CaTe2 (space group I4/mcm) | r2SCAN+rVV10 | mean electron effective mass 0.46 m_e
Sr3Zr2O7 (space group I4/mmm) | r2SCAN | mean electron effective mass 0.57 m_e
Tl3NpCl6 (space group P21/c) | r2SCAN+rVV10 | mean electron effective mass 21.00 m_e
Mg6CrO8 (space group Fm-3m) | r2SCAN+U | mean electron effective mass 8.60 m_e
ZnSn2F6 (space group P21/c) | r2SCAN | mean electron effective mass 1.30 m_e
Tl2PbGeCl6 (space group C2/m) | r2SCAN+rVV10 | mean electron effective mass 0.44 m_e
NH4FeMo2O8 (space group Pnma) | r2SCAN+U | mean electron effective mass 15.00 m_e
Na2MnSiO4 (sodium manganese orthosilicate) (space group Pc) | r2SCAN+U | mean electron effective mass 0.46 m_e
FeCl2F2 (space group Cmmm) | r2SCAN+U+rVV10 | mean electron effective mass 0.66 m_e
Cs2EuP2O7 (space group C2/c) | r2SCAN | mean electron effective mass 0.49 m_e
LiAcI4 (space group C2/m) | r2SCAN+rVV10 | mean electron effective mass 0.97 m_e
Ir3Si5 (space group P21/c) | r2SCAN | mean electron effective mass 2.80 m_e
C10H16AgF6N4P (space group C2/c) | r2SCAN+rVV10 | mean electron effective mass 1.10 m_e
Rb3PaU2As6 (space group C2/m) | r2SCAN+rVV10 | mean electron effective mass 19.00 m_e
SrCaZr8(PO4)12 (space group P-1) | r2SCAN | mean electron effective mass 21.00 m_e
NaLa2InSe4 (space group P2/m) | r2SCAN+rVV10 | mean electron effective mass 0.78 m_e
BaYON (space group Pca21) | r2SCAN | mean electron effective mass 0.44 m_e
chalcopyrite zinc tin nitride (space group I-42d) | r2SCAN | mean electron effective mass 0.07 m_e
Sr2ZnNpS5 (space group Cmc21) | r2SCAN | mean electron effective mass 12.00 m_e
phosphammite ((NH4)2HPO4) | r2SCAN+rVV10 | mean electron effective mass 0.52 m_e
FrSeO2F (space group P21/m) | r2SCAN | mean electron effective mass 1.60 m_e
C10H24AlN3 (space group P-1) | r2SCAN+rVV10 | mean electron effective mass 1.60 m_e
Cs2RbMgF5 (space group Immm) | r2SCAN | mean electron effective mass 0.57 m_e
stannite copper cobalt tin selenide | r2SCAN | mean electron effective mass 0.80 m_e